compound	system	method	mean distance to the nearest neighbour [Å]	height between the outermost atoms [Å]	mean distance from the Ge site to its 6 nearest neighbours [Å]
ordered GeS1.5Se0.5	nanosheet, lattice parameters set to Sn2S3Se values	DFT (r2SCAN)	2.497	2.767	2.528